{"formula": "tungsten(IV) telluride", "case": "neutral Te on the W site in a sheet, 36-atom cell", "xc": "DFT-HSE06", "remark": "doubtful", "theoretical widest gap near the Fermi level [eV]": 0.466}
{"formula": "trigermanium tetranitride", "sg": "P31c, #159", "case": "neutral N interstitial, 28-atom cell", "xc": "DFT-PBEsol", "net spin moment of the cell [μB]": 1, "largest spin moment on one atom [μB]": 0.212}